First-principles data

formula; space group; system; functional; remark; result
amorphous-phase In2O3; -; "O atom (bonded to 3 In; 2.96 Å from the defect) at interstitial H (charge -1; as H on metal; nearest metals In at 1.9 Å, In at 2.0 Å, In at 2.9 Å, In at 3.3 Å and In at 3.4 Å)"; r2SCAN; "such values missed their lab check; a learned potential made the glass; the structure isn't a minimum in HSE06; usually not the lowest form at this charge"; "¹⁷O QCC (C_Q) 5.20 MHz; EFG tensor asymmetry 0.51"
α-Ge; -; niobium on a lattice site (NbGe), at the measured lattice, charge -1, spin 1, about Td symmetry, nucleus: Ge with 3 Ge at 2.44 Å and 1 Nb at 2.53 Å, 2.53 Å from the atom with the most spin, mean of 4 alike; HSE06; the isotropic part lacks core polarization; "a_iso(⁷³Ge) 17.4 MHz; anisotropic ⁷³Ge hyperfine coupling constant b (A∥ = a + 2b) 0.44 MHz"
β-Si3N4(0001) with 6.0 NH2 and 6.0 NH per nm², after 4.0 exchanges per nm² of NH2 for F; -; one impact of a neutral 50 eV Ar atom, incident along the normal, aimed at a point 0.1 Å from the highest Si atom, on a line that passes 0.54 Å from H 0.8 Å above the top and 0.95 Å from N at the top, slab at 0 K; r²SCAN molecular dynamics; "not checked against measurements; a longer run might end differently; one trajectory, not a mean"; "N_broken, slab bonds still broken between remaining atoms after relaxing 1; post-relaxation number of new bonds between the remaining slab atoms 2"
amorphous InGaZnO4 (cooled at 3 K/ps); -; "Zn atom (neighbours O at 1.96, 2.00, 2.06 and 2.22 Å; H at 1.74 Å; nearest metal In at 2.86 Å; 1.74 Å from the defect) at an O vacancy with one H 2.4 Å away (charge -1; as H on metal; the missing O was bonded to 2 Ga and 1 Zn; the metals nearest to the vacant site are Zn at 1.4 Å, Ga at 1.4 Å, Ga at 2.0 Å, Zn at 3.4 Å and Zn at 3.7 Å)"; HSE06 ΔSCF on r²SCAN geometries; "not checked against measurements; a learned potential made the glass; it may ionize in a larger cell; metals trap two of the electrons, and in HSE06 such forms are almost never as stable as charge +1; without the cell's charged background, about 0.2 eV higher per unit of positive charge"; Zn 2p XPS binding energy shift vs. the mean over Zn atoms in the defect-free film -0.49 eV
ZrO2:La,W (12.5 and 6.25 cat%, respectively) in the monoclinic P21/c phase; -; cell and ions relaxed to zero stress, single Zr26La4W2O64 SQS cell; r2SCAN; "not checked against measurements; the monoclinic phase is strongly distorted"; tr(ε_∞)/3 4.85
gaseous ReOF3; -; name: trifluorooxorhenium; binary-encounter-Bethe (BEB) theory on G0W0 levels//ωB97X-D3(BJ); not checked against measurements; "peak total electron-impact ionisation cross-section 9.43 Å²; peak position of the electron-impact ionization cross section 107 eV"
Al lattice diffusion in bcc Mo; -; -; RPBE; the same calculation in r2SCAN missed its lab check; Q (formation + migration) 3.99 eV
solid Ta(C5H15N2Si)2(NHtBu)(NtBu) (C5H15N2Si has SMILES CN(C)[N-][Si](C)(C)C); -; molecular crystal, SG P21/c, 4 f.u./primitive cell, hypothetical packing from the Nb analog, disordered structure modeled as ordered; r²SCAN-D4//rev-vdW-DF2; the same calculation in rev-vdW-DF2 missed its lab check on differences between like compounds; "static sublimation energy without vibrational contributions 115.0 kJ mol⁻¹; subl. enthalpy (298 K, ΔE_static − 2RT approximation) 110.1 kJ mol⁻¹; D4 London dispersion contribution to the sublimation energy (no vibrations) 85.8 kJ mol⁻¹"
the reaction H2O2* → 2 OH* on Ir(111) precovered with 1.9 (MeCp) per nm²; -; 1.61 nm² cell; harmonic transition-state theory on optB88-vdW//rev-vdW-DF2; "the same calculation in rev-vdW-DF2 missed its lab check on clean surfaces' barriers; no saddle was found on the path"; "log10(k_f/s⁻¹) at 200 °C 13.0; log10(k_f/s⁻¹) at 300 °C 13.1; log10(k_f/s⁻¹) at 400 °C 13.1; log10 of the reverse rate constant in s⁻¹ at 300 °C, per site at unit coverages -9.1"
water-induced Ge–N bond breaking at an oxidized germanium nitride surface under aqueous conditions (cluster model: GeF3-NHGe(OH)3); -; 3 additional explicit water molecules, pure water, associative mechanism; PBE0-D3(BJ)/SMD//B3LYP-D4; this method missed its lab check; "G(reactant complex) − G(separated reactants) at 25 °C 7.2 kJ mol⁻¹; G_rel of the 1st intermediate (adduct, T = 25 °C, referenced to separated reactants) -16.3 kJ mol⁻¹; second-intermediate free energy referenced to the free reactants (adduct, 25 °C) -28.0 kJ mol⁻¹; Gibbs free energy change at 25 °C from the isolated reactants to the third transition state (transfer of hydrogen) -23.7 kJ mol⁻¹; ΔG(separated reactants → adduct IM3) at 25 °C -36.8 kJ mol⁻¹; ΔG(TS4) vs. separated reactants (Ge-O formation, 25 °C) -20.4 kJ mol⁻¹"
zinc blende CdTe; -; substitutional rhenium on the cadmium site (ReCd), each chemical potential set to the energy per atom of the pure element; HSE06; "a hybrid suits this metal reservoir poorly; not checked against measurements"; "energy of defect formation with the Fermi level at the gap centre 4.15 eV; lowest-formation-energy charge state at midgap 1 e; defect formation energy of the +2 charge state for E_F at the valence band edge 3.15 eV; defect formation energy of the +1 charge state for E_F at the valence band edge 3.36 eV; defect formation energy of the 0 charge state for E_F at the valence band edge 4.18 eV"
α-cristobalite SiO2(101) with 4.9 single silanols per nm²; -; "band of the Si-O stretch of OH bonded to Si (mixed with the motion of the slab's own bonds; bend of OH bonded to Si; 5 modes per cell) at the reacting site before the step O-Hf(C5H5)(OH)2* + H2O → O-Hf(OH)3* + CpH (earlier: HfCp(NMe2)3 binds at O-H and loses NMe2 as HNMe2, then H2O replaces the grafted group's NMe2 with OH, releasing HNMe2 (twice)), 1.6 nm² cell"; rev-vdW-DF2; such values missed their lab check in r2SCAN+rVV10; intensity-weighted centroid of the harmonic frequencies 906 cm^-1
amorphous 4:1:1 indium-gallium-zinc oxide; -; In atom (bonded to 5 O at 2.02 to 2.36 Å), melt-quench model no. 6, without defects; LAK on r²SCAN geometries; "such values missed their lab check, which had only other elements; a learned potential made the glass; the sign means little, as η is near 1"; ¹¹⁵In NQCC (C_Q) -249 MHz
tetragonal (P42/nmc) ZrO2 with Al on 6.25% of the cation sites, Si on 3.12% of the cation sites and compensating vacancies on 1.56% of the O sites; -; stress-free, one quasi-random Zr29Al2SiO63 cell; LDA; "the same calculation in r2SCAN+rVV10 missed its lab check; the polar phase is strongly distorted"; energy relative to the polar orthorhombic Pca2_1 phase -38.8 meV per formula unit
amorphous gallium zinc oxide with an atomic Ga:Zn ratio of 1:5; -; "Zn atom (bonded to 4 O; 2.48 Å from the defect) at interstitial H (charge +1; as a hydroxyl; nearest metals Ga at 2.4 Å, Zn at 2.4 Å, Zn at 2.5 Å, Ga at 2.6 Å and Zn at 2.7 Å)"; r2SCAN; "not checked against measurements; a learned potential made the glass; without the cell's charged background, about 0.2 eV higher per unit of positive charge; with the core hole its sign may differ"; "Zn 1s binding energy shift in the initial-state approximation, relative to the Zn mean in the pristine film -0.52 eV; change in the atom's initial-state Zn 1s binding energy on introducing the defect 0.01 eV"
2H-MoSe2 (P63/mmc) with Zr on 4.17% of the Mo sites (6.7×10²⁰ cm⁻³); -; bulk layered crystal, periodic array of neutral dopants, at the undoped r2SCAN+rVV10 lattice; r²SCAN+rVV10; "not checked against measurements; rough, as the carriers share unlike valleys"; "mean linear eigenstrain of the cell 0.156 %; relative c-axis expansion expected on cell optimization -0.856 %; strain ⊥ c expected on cell optimisation 0.662 %; linear lattice strain per unit dopant concentration 2.33 Å3; theoretical bandgap variation arising from impurity-induced lattice strain alone -0.054 eV"
gaseous trimethylbismuth (BiMe3); -; "C atom (bonded to 3 H and Bi; one of 3 alike), isolated molecule"; all-electron r²SCAN ΔSCF on r²SCAN+rVV10 geometries; its lab check passed, but lacked some of these elements; C 1s binding energy shift relative to C bonded to 4 H in gas-phase CH4 -1.35 eV
amorphous indium zinc oxide with an atomic In:Zn ratio of 1:3; -; "Zn atom (bonded to 4 O; 2.59 Å from the defect) at interstitial H (charge +1; as a hydroxyl; nearest metals Zn at 2.4 Å, Zn at 2.4 Å, Zn at 2.6 Å, Zn at 2.6 Å and In at 2.6 Å)"; LAK on r²SCAN geometries; "such values missed their lab check; a learned potential made the glass"; C_Q (e²qQ/h) of ⁶⁷Zn -24.5 MHz
H adatom on Ru(10-10); -; -; transition-state theory on PBEsol; "the same calculation in r2SCAN+rVV10 missed its lab check on barriers; only a scale, as the barrier is under 3 kT"; "surface-diffusion hop rate per path, lowest-barrier direction, 250 °C 7.5e+11 s⁻¹; surface-diffusion hop rate per path, lowest-barrier direction, 400 °C 1.4e+12 s⁻¹"
defect complex V_O + 2 H near the heterointerface of an amorphous Al2O3 film on amorphous SiO2; -; within non-crystalline Al2O3, 5.2 Å from interface no. 1; TASK; "one site in one model; the passivant doesn't stay bonded at the defect; includes a wider rearrangement of the stack; an unsure charge correction; the same calculation in HSE06 missed its lab check"; Fermi level above the amorphous Al2O3 VBM at which charge states +4 and +2 have equal formation energy 1.68 eV
amorphous gallium zinc oxide with an atomic Ga:Zn ratio of 5:1; -; "O atom (of a hydroxyl; neighbours Ga at 1.83 Å (which has 4 O), Ga at 2.06 Å (5 O); H at 0.973 Å; 0.97 Å from the defect) at interstitial H (charge +1; as a hydroxyl; nearest metals Ga at 2.4 Å, Zn at 2.6 Å, Ga at 2.6 Å, Zn at 3.1 Å and Ga at 3.1 Å)"; HSE06 ΔSCF on r²SCAN geometries; "a learned potential made the glass; includes a lasting rearrangement of the glass; without the cell's charged background, about 0.2 eV higher per unit of positive charge"; O 1s XPS binding energy shift vs. the mean over O atoms in the defect-free film 1.46 eV
3C-GaP; -; hydrogen–nitrogen complex (H_{i}–N_{P}), charge +1, C3v symmetry, atom: the defect's H, with 1 N as neighbours; r2SCAN; -; "on-site IFC along the stiffest principal axis (rest of the lattice fixed) 38.5 eV/Å²; second-largest eigenvalue of the single-atom Hessian (all other atoms frozen) 2.50 eV/Å²; smallest eigenvalue of the on-site force-constant matrix with all other atoms held fixed 2.50 eV/Å²; ΔZPE (H − D, harmonic approximation) 86 meV"
gaseous RhCl; -; name: rhodium monochloride; binary-encounter-Bethe (BEB) theory on G0W0 levels//ωB97X-D3(BJ); not checked against measurements; "Maxwellian electron-impact ionization rate coefficient at T_e = 2 eV 5.1e-16 m³/s; Maxwellian electron-impact ionization rate coefficient at T_e = 3 eV 3.6e-15 m³/s; Maxwellian electron-impact ionization rate coefficient at T_e = 5 eV 2e-14 m³/s; Maxwellian electron-impact ionization rate coefficient at T_e = 10 eV 8.7e-14 m³/s"
initially bare monoclinic WO3 (001) surface at a HF coverage of 5.5 nm⁻²; -; removal of one surface atom as H2O(g), simulation cell with a 1.08 nm² cross-section parallel to the surface; RPBE//r²SCAN+rVV10; "not checked against measurements; an upper bound"; E_rem, lowest value among the sites found, any ligands sourced from the surface 0.75 eV
wurtzite AlN; #186; gallium–boron complex (GaAl–BAl), charge +1, spin 1/2, about C1 symmetry, nucleus: B with 3 N at 1.52 to 1.53 Å, part of the defect, 2.7 Å from the atom with the most spin; DD-PBE0 on HSE06 geometries; -; "isotropic component of the boron-11 hyperfine interaction -0.78 MHz; axial part b of the boron-11 hyperfine tensor (where A∥ = a + 2b) 0.77 MHz; ¹¹B quadrupolar coupling constant C_Q 3.73 MHz; ∫(ρ↑ − ρ↓) dV over the atom's Voronoi cell 0.002 electrons"
reaction MoHCp2* → MoH(Cp)* + (Cp)* on Si-terminated Mo5Si3(110); -; -; RPBE//rev-vdW-DF2; this method puts whole depositions too far uphill; reaction energy with each species adsorbed separately -1.00 eV
bare h-La2O3(0001); -; F atom (bonded to 4 La of the surface) of reacted MoF6 (split into F5MoO (with O from the slab, on La) and F (on La)), adsorption density 0.83 nm⁻²; PBEsol ΔSCF on r²SCAN+rVV10 geometries; "not checked against measurements; other products may be lower; a little less sure, as it converged slowly"; ΔBE(F 1s) vs. F bonded to Mo in MoF6(g) -3.92 eV
α-quartz GeO2; P3121; P on Ge's site, charge +1, C2 symmetry, local vibrational mode: the 3rd highest of 9; r2SCAN; -; "fraction of the mode's kinetic energy localized on the defect's P atom 0.29; fraction of the mode's kinetic energy on an O atom 1.54 Å from the defect's P (largest fraction among 3 such atoms) 0.28; proportion of the vibrational mode's kinetic energy carried by an O neighbour 1.54 Å away from the P of the defect (2nd greatest share of 3 such neighbours) 0.26; kinetic energy distribution (KED) fraction for the 3rd most contributing of 3 O atoms located 1.54 Å from the defect P 0.06; inclination to the c axis of the motion of the phosphorus atom in the defect 71 degrees"
uncoated TiN(100) substrate; -; ordered monolayer of the alcohol C12H26O (R-OH → RO* + ½ H2, R = dodecyl), grafting density 4.48 molecules/nm², 2 per simulation cell; optB88-vdW on rev-vdW-DF2 geometries; not checked against measurements; per-molecule reaction energy ΔE_r (from the uncoated surface and gaseous reactant, ΔE_r < 0 favorable) -2.77 eV
clean m-ZrO2(-111); -; reaction Zr* + CH3SH(g) → Zr(SCH3)* + H* (on O) at a top Zr atom (originally bonded to 6 O), simulation cell with a 1.33 nm² cross-section parallel to the surface; HSE06-D3(BJ)//r²SCAN+rVV10; not checked against measurements; reaction energy of the ligand's uptake -1.95 eV
amorphous indium gallium oxide with an atomic In:Ga ratio of 1:1; -; "O atom (bonded to 1 In and 2 Ga; 3.71 Å from the defect) at interstitial H (charge +1; as a hydroxyl; nearest metals Ga at 2.5 Å, In at 2.6 Å, In at 2.9 Å, Ga at 3.1 Å and Ga at 3.2 Å)"; r2SCAN; "such values missed their lab check; a learned potential made the glass"; "¹⁷O QCC (C_Q) 5.34 MHz; EFG tensor asymmetry 0.17"
V_S–O pair near the amorphous HfO2/1L WS2 heterointerface; -; 1L-WS2 side of interface 1, defect-interface separation 1.5 Å; HISS; "one site in one model; not checked against measurements"; "ΔE of passivation with an O2 molecular reference at E_F = E_midgap(1L WS2), negative = exothermic -4.44 eV; passivation reaction energy (negative if exothermic) from H2O, releasing H2 (Fermi level at mid-gap of monolayer WS2) -1.68 eV"